Computed values

The band of the bend of OH bonded to two Hf (the 3rd highest in wavenumber of 5 such; 3 modes per cell) on a-HfO2 surface at a coverage of 6.7 OH/nm² (1.2 nm² cell) was studied in rev-vdW-DF2 (remark: not checked against measurements; one small patch, and a learned potential made the glass), where its infrared intensity (per cell, field normal to the surface) equals 48 km/mol.
Within harmonic transition-state theory on RPBE//rev-vdW-DF2, the reaction Rh(C2H4)(Cp)* → Rh(Cp)* + C2H4* on Rh(211) is found to have a log10 of the forward rate constant in s⁻¹ (200 °C) of 10.6, a log10 of the forward rate constant in s⁻¹ (300 °C) of 11.1, a log10 of the forward rate constant in s⁻¹ (400 °C) of 11.4 and a log10 of the backward rate constant in s⁻¹ (300 °C, per site at unit coverages) of 2.4.
a shorted MFM stack of RhAl(110)/o-Hf0.5Zr0.5O2(001) (Pca21)/RhAl(110) (8 cation planes thick, ordered alloy, CsCl-type RhAl strained to fit the film, abrupt single-domain model, polarization counted from cubic fluorite) was studied in PBEsol with a finer k-mesh on r²SCAN+rVV10 geometries (remark: the same calculation in HSE06 missed its lab check), where its electron barrier (interface that the polarization points away from) equals 1.40 eV, its electron barrier (interface that the polarization points toward) equals 1.73 eV, its hole barrier (interface that the polarization points away from) equals 2.65 eV and its hole barrier (interface that the polarization points toward) equals 2.33 eV.
Within r²SCAN+rVV10, a neutral Sn atom on Si's site in clean Si(001)-2×1, with its top layer of P (2.36 nm² cell) is found to have a Hirshfeld charge of the Sn atom (in the second atomic layer) of 0.17 e, a Hirshfeld charge of the Sn atom (in the third atomic layer (between the dimer rows)) of 0.09 e, a Hirshfeld charge of the Sn atom (in the fourth atomic layer (between the dimer rows)) of 0.09 e, a Hirshfeld charge of the Sn atom (in the fourth atomic layer (under a dimer row)) of 0.07 e, a Hirshfeld charge of the Sn atom (in the sixth atomic layer) of 0.08 e and a Hirshfeld charge of the Sn atom (in the ninth atomic layer) of 0.08 e.